Within PET-OMat-S (machine-learned potential), a neutral vacant tellurium site in PbSnSeTe (space group R3m) (28-atom cell, from the pure elements) is found to have a defect formation energy of 1.9 eV.
Within PBE+D3(BJ), a neutral hydrogen self-interstitial in ordered Cs0.25Rb0.75H (space group Pm-3m) (32-atom cell, from the pure elements) (remark: doubtful: it includes the strain energy of another functional's geometry) is found to have a defect formation energy of 1.1 eV.
Within MACE-MPA-0 (machine-learned potential), a neutral vacant oxygen site (next to 2 Mg and 4 Zn) in ordered Mg0.25Zn0.75O (space group Pm-3m) (32-atom cell, from the pure elements) is found to have a defect formation energy of 5.3 eV.
Within DFT (PBE), a neutral vacant tungsten site (next to 3 Se and 3 Te) in ordered WSe0.5Te1.5 (space group P3m1) (24-atom cell, from the pure elements) (remark: doubtful: it includes the strain energy of another functional's geometry) is found to have a defect formation energy of 3.0 eV.
Within DFT (PBE), neutral interstitial lithium in beta-trisilicon tetranitride (42-atom cell, N-rich) (remark: doubtful: it includes the strain energy of another functional's geometry) is found to have a defect formation energy of 2.1 eV.
Within DFT-LDA, a neutral vacant molybdenum site in KMo2AgC2 (space group P-6m2) (24-atom cell, from the pure elements) (remark: doubtful: it includes the strain energy of another functional's geometry) is found to have a defect formation energy of 2.8 eV.
A neutral vacant oxygen site (3-fold site) in polar orthorhombic zirconium(IV) oxide (24-atom cell, O-rich) was studied in DFT (PBEsol), where its defect formation energy equals 6.2 eV.
A neutral tungsten-on-molybdenum antisite defect (site 2 of 2) in NbWMo2S8 (space group Pmm2) (24-atom cell, from the pure elements) was studied in PBE+D3(BJ), where its defect formation energy equals 0.2 eV.
A neutral vacant potassium site in KH3F4 (space group R-3c) (32-atom cell, from the pure elements) was studied in PW91 (remark: doubtful: it includes the strain energy of another functional's geometry), where its defect formation energy equals 8.2 eV.
Within WC, a neutral vacant gallium site (site 3 of 3) in ordered Ga0.75Al0.25N (space group P3m1) (32-atom cell, from the pure elements) (remark: doubtful: it includes the strain energy of another functional's geometry) is found to have a defect formation energy of 7.4 eV.
A neutral H interstitial in BaSrTi2O6 (space group P4/mmm) (30-atom cell, from the pure elements) was studied in MACE-MPA-0 (machine-learned potential), where its defect formation energy equals 2.2 eV.
A neutral vacant nitrogen site in lunar caustic (AgNO3) (space group R3c) (40-atom cell, from the pure elements) was studied in DFT (PBE), where its defect formation energy equals 2.2 eV.
Within MACE-MPA-0+D3(BJ) (machine-learned potential), a neutral vacant yttrium site in LaYAl2O6 (space group R32) (40-atom cell, from the pure elements) is found to have a defect formation energy of 11.8 eV.
A neutral mercury self-interstitial in Mg2Hg (space group Pnma) (24-atom cell, Mg-rich) was studied in DFT (PBE) (remark: doubtful: it includes the strain energy of another functional's geometry), where its defect formation energy equals 2.5 eV.
A neutral gallium-on-phosphorus antisite defect (site 3 of 4) in ordered In0.25Ga0.75P (space group R3m) (32-atom cell, from the pure elements) was studied in RPBE+D3 (remark: doubtful: it includes the strain energy of another functional's geometry), where its defect formation energy equals 2.4 eV.
Within rev-vdW-DF2, a neutral vacant molybdenum site (next to 6 Se) in MoSeTe (space group P-6m2) (24-atom cell, from the pure elements) is found to have a defect formation energy of 4.9 eV.